adsorbed CCC(C)O on Mo(110)
functional: optB88-vdW//rev-vdW-DF2
remark: the same calculation in rev-vdW-DF2 missed its lab check
formation energy relative to CH4(g), H2O(g) and H2(g): 4.44 eV